Crystal & Space group & Case & Functional & Remark & Result \\
\hline
RhZrMg & Pnma & (001) surface plane, 16.3 Å film & HSE & - & density of states within about 0.2 eV of the Fermi level 0.549 states/eV per atom \\
Ga$_{4}$Fe$_{4}$Y$_{3}$ & I$\bar{4}$3m & (001) surface plane, 7.3 Å film & r²SCAN & - & density of states within about 0.2 eV of the Fermi level 0.703 states/eV per atom; spin polarisation near the Fermi level -7.08 %; largest spin moment on one atom 2.460 μB \\
In$_{3}$Pd$_{7}$ & C2/m & - & MGGAC & - & density of states within about 0.2 eV of the Fermi level 0.278 states/eV per atom \\
Ag$_{2}$Ba$_{4}$N & - & film with its surfaces parallel to the (010) planes, about 12 Å thick (on the ordered crystal's own axes), with Pb for the outermost Ba & r²SCAN & - & density of states within about 0.2 eV of the Fermi level 0.690 states/eV per atom \\
Mn3P & Cmcm & (001) surface, 5.2 Å film & HSE & not the ground state & density of states within about 0.2 eV of the Fermi level 0.303 states/eV per atom; spin polarisation near the Fermi level -2.23 %; largest spin moment on one atom 4.242 μB \\
InAu$_{3}$ & - & film with its surfaces parallel to the (001) planes, about 10 Å thick & LDA+SOC & doubtful & density of states within about 0.2 eV of the Fermi level 0.382 states/eV per atom \\
InPtSr & - & film with its surfaces parallel to the (001) planes, about 14 Å thick (on the ordered crystal's own axes), with Ni for the outermost Pt & GGA-PBEsol & - & density of states within about 0.2 eV of the Fermi level 0.531 states/eV per atom \\
NiNbSi$_{2}$ & P4/nmm & - & GGA-PBEsol & - & density of states within about 0.2 eV of the Fermi level 0.705 states/eV per atom; spin polarisation near the Fermi level 1.81 %; shear modulus (Hill average) 115.5 GPa; Young's modulus (Hill average) 286.8 GPa; elastic constant C11 309.4 GPa; elastic constant C12 134.8 GPa \\